Calculations on ordered AlAs0.875Sb0.125 (Pm, #6) (-1.2% uniaxial strain along [010]) with GFN1-xTB (tight binding) yield a volume of 22.0 Å³ per atom.
With DFT-PBE, we obtain for Mn2PBr (Cm) (+2% uniaxial strain along [100], other dimensions held) a mean distance to the nearest neighbour of 2.415 Å, a shortest distance from P to its first shell of neighbours of 2.349 Å and a longest distance from P to its first shell of neighbours of 2.491 Å.
Calculations on MnFe3 (C2/m) (+4.5% uniaxial strain along [001], other dimensions held) with DFT-PBE yield a mean distance to the nearest neighbour of 2.452 Å, a shortest distance from Fe to its first shell of neighbours of 2.452 Å and a longest distance from Fe to its first shell of neighbours of 2.581 Å.
With DFT-r2SCAN, we obtain for WSiC2 (P3m1) (remark: doubtful: it includes the strain energy of another functional's geometry) a formation energy of 0.18 eV per atom.